Simulation summary

Rh(acac)(COD) + BCl3 → Rh(COD)Cl + BCl2OC(CH3)(CHC(CH3)(O)) (gas phase), acac: acetylacetonate, cod: 1,5-cyclooctadiene
functional: ωB97X-D3(BJ)
transition-state entropy at 298 K and 1 bar (relative to the separated reactants, singlet path, step 1 of 2): -174.5 J/(mol K)
zero-point contribution to the transition-state enthalpy (relative to the separated reactants, singlet path, step 1 of 2): 0.8 kJ/mol

gas-phase ligand exchange Ni(CH2CHCH2)Cp + SiF4 → NiCpF + SiF3CH2CHCH2
functional: ωB97X-D3(BJ)
transition-state entropy at 298 K and 1 bar (relative to the separated reactants, triplet path, step 1 of 2): -142.6 J/(mol K)
zero-point contribution to the transition-state enthalpy (relative to the separated reactants, triplet path, step 1 of 2): -1.3 kJ/mol

RuHF4 + AlH3 → RuH2F3 + AlH2F (gas-phase ligand exchange)
functional: ωB97X-D3(BJ) (ωB97X-V for some structures)
transition-state entropy at 298 K and 1 bar (relative to the separated reactants, quartet path): -144.5 J/(mol K)
zero-point contribution to the transition-state enthalpy (relative to the separated reactants, quartet path): 9.3 kJ/mol

gas-phase reaction Ru(C2H5)Cp(CO)2 + SiF(OH)(OSiH3)2 → Ru(OSiF(OSiH3)2)Cp(CO)2 + C2H6, second reactant: a molecular model of a silanol beside a fluoride; surface modeled: silica
functional: ωB97X-D3(BJ)
transition-state entropy at 298 K and 1 bar (relative to the separated reactants, singlet path, step 1 of 2): -216.1 J/(mol K)
zero-point contribution to the transition-state enthalpy (relative to the separated reactants, singlet path, step 1 of 2): -6.8 kJ/mol

the gas-phase reaction RuCp2 + Si(NH2)(OSiH3)3 → Ru(NH2)Cp + Si(OSiH3)3(cyclo[CHCHCHCHCH]), second reactant: a molecular model of an amino group on oxide; surface modeled: silicon oxynitride
functional: ωB97X-D3(BJ)
remark: another of the model's groups binds in the highest saddle, which may lie too low
transition-state entropy at 298 K and 1 bar (relative to the separated reactants, singlet path, step 1 of 2): -214.9 J/(mol K)
zero-point contribution to the transition-state enthalpy (relative to the separated reactants, singlet path, step 1 of 2): 7.7 kJ/mol

gas-phase silylation Pt(acac)2 + SiH2Cl2 → Pt(SiHCl2)(acac) + Hacac, Hacac: acetylacetone (enol), acac: acetylacetonate
functional: ωB97X-D3(BJ)
transition-state entropy at 298 K and 1 bar (relative to the separated reactants, singlet path, step 2 of 2): -155.7 J/(mol K)
zero-point contribution to the transition-state enthalpy (relative to the separated reactants, singlet path, step 2 of 2): -1.8 kJ/mol

the gas-phase ligand exchange ReF6 + AlH(CH3)2 → ReHF5 + Al(CH3)2F
functional: ωB97X-D3(BJ)
transition-state entropy at 298 K and 1 bar (relative to the separated reactants, doublet path, step 1 of 2): -175.8 J/(mol K)
zero-point contribution to the transition-state enthalpy (relative to the separated reactants, doublet path, step 1 of 2): 9.1 kJ/mol

gas-phase protolysis Ru(CH3)Cp(CO)2 + CH3OH → Ru(CH3O)Cp(CO)2 + CH4
functional: ωB97X-D3(BJ)
transition-state entropy at 298 K and 1 bar (relative to the separated reactants, singlet path, step 2 of 2): -130.6 J/(mol K)
zero-point contribution to the transition-state enthalpy (relative to the separated reactants, singlet path, step 2 of 2): 0.0 kJ/mol